[r2SCAN+rVV10] Pb6S5 in C2/m, (131) face, outermost layer Pb6S5, subsurface Pb6S5: surface relaxation Δz of the outer Pb atoms (relative to the slab center, outward positive) = -0.20 Å
[r²SCAN] zinc-blende CdTe in F-43m, P on Te's site next to a vacancy of Te (remark: the host may rearrange around P_Te–v_Te(-1)): transition level ε(1+/1-) measured from the VBM = 1.00 eV
[r2SCAN+rVV10] AuAlTe in C2/m: single-layer ionization energy (IE) = 4.52 eV, single-layer electron affinity = 3.78 eV, monolayer thickness between outermost atomic centers = 4.53 Å, interlayer spacing in the crystal = 6.01 Å, minimum interatomic separation between neighbouring layers = 3.64 Å
[r²SCAN] stannite-type Cu2FeSnSe4, (101) face, outermost layer Sn, subsurface Se, from the bulk band edges: conduction band minimum below the vacuum level = 4.22 eV